[r²SCAN] PrCuSb2 [P4/nmm]: states at the Fermi level = 0.32 per eV per atom
[r²SCAN] RhSbSe [Pca2_1, No. 29]: bulk over shear modulus = 1.63, longitudinal sound speed = 5.16 km/s, transverse sound speed = 3.00 km/s, mean sound speed = 3.32 km/s, Debye temperature = 364 K, minimum lattice thermal conductivity = 0.84 W/(m K)
[HSE] WNBr3 [P-1, No. 2]: calculated least direct gap = 2.21 eV, calculated band gap with spin-orbit coupling = 2.10 eV, calculated least direct gap with spin-orbit coupling = 2.18 eV
[r2SCAN shifted to the HSE06 gap] YCuSe2 [C2/m, No. 12]: calculated onset above band gap = 0.55 eV, onset of direct absorption at 10 per μm = 2.63 eV, direct absorption at 589 nm = 0.059 per μm, efficiency of an ideal solar cell 0.5 μm thick by direct absorption = 12.7 %
[r²SCAN] Ac2CuGaO6 [P4/mmm, No. 123]: volume = 12.1 Å³/atom
[r²SCAN] Sc2Cu2Zn [Immm]: magnetisation = 0.026 T, spin polarisation at Fermi level = 17 %
[r²SCAN] Ti4ZnInC2 [P-6m2, No. 187]: absorption of a small sphere in water (400 to 700 nm) = 14 μm²/μm³, absorption of a small sphere in water (700 to 1350 nm) = 6.8 μm²/μm³
[r2SCAN+U] ZnCoCr4O8 [F-43m, No. 216]: magnetic moment = 0.00 μB/atom
[r2SCAN+U+rVV10] PbMnInCl5 [C2/c, No. 15]: Curie Weiss temperature = -4.4 K
[r²SCAN] AgCuTiS3 [P21/m]: electrons per atom (filled shells, S 3p) = 4.8, band centre from the valence band top (filled shells, S 3p) = -3.72 eV
[r2SCAN+rVV10] CuAs10 [P-1, No. 2]: mean Bader basin volume (Cu) = 16.0 Å³, mean Bader basin volume (As) = 25.1 Å³
[HSE] Cs2AgCl3 [Pnma]: calculated band gap = 4.56 eV
[r2SCAN+rVV10] TlRuO4Cl [C2/m, No. 12]: formation energy = -0.80 eV/atom
[r2SCAN+rVV10] EuLuAgTe3 [Cmcm, No. 63]: effective density of valence states at 300 K = 9.4e+20 per cm³, distance to the next valence band of its spin = 0.00 eV, distance to the valence top of the other spin = 0.64 eV
[r2SCAN+rVV10] AgGa(IO3)4 [P-1, No. 2]: bulk modulus = 46 GPa
[r2SCAN+U+rVV10] RbBiCo2Cl8 [R-3]: energy above hull = 64 meV/atom, density = 3.60 g/cm³, formation energy with spin-orbit coupling = -1.214 eV/atom
[r2SCAN+rVV10] C19H13BrO [P-1, No. 2]: formation energy = -0.02 eV/atom
[r2SCAN+rVV10] SrPuBr6 [R-3, No. 148]: magnetic moment = 0.50 μB/atom
[r²SCAN] YCmV2O8 [I-4m2, No. 119]: site moments (Cm) = 6.41 μB
[r²SCAN] MgNbZn6 [P4/mmm, No. 123]: unscreened plasma energy of free electrons = 4.22 eV, least unscreened plasma energy over polarisations = 3.84 eV, lowest plasmon = 13.97 eV, plasmonic quality −ε1/ε2 at 633 nm = 0.01, sunlight absorbed by an opaque piece = 40 %, daylight through a 10 nm film = 18 %
[r²SCAN] Ca7Pd3 [P6_3mc, No. 186]: resistivity times mean free path along worst axis = 39.2 ×10⁻¹⁶ Ω m²
[r2SCAN shifted to the HSE06 gap] InSbO4 [I4_1md, No. 109]: refractive index at 589 nm (across c) = 2.01, refractive index at 589 nm (along c) = 2.07
[r²SCAN] Pd2CuAg [P4/mmm, No. 123]: electrons per atom (filled shells, Pd 4d) = 9.5, band centre from the Fermi level (filled shells, Pd 4d) = -2.25 eV, electrons per atom (filled shells, Cu 3d) = 9.8, band centre from the Fermi level (filled shells, Cu 3d) = -2.11 eV, electrons per atom (filled shells, Ag 4d) = 9.8, band centre from the Fermi level (filled shells, Ag 4d) = -4.31 eV
[r²SCAN] Pt6TlSn [P4/mmm, No. 123]: unscreened plasma energy of free electrons = 2.69 eV, lowest plasmon = 22.33 eV, sunlight absorbed by an opaque piece = 39 %, daylight through a 10 nm film = 11 %, width of hyperbolic range = 0.00 eV, mean interband ε2 from 800 to 2500 nm = 31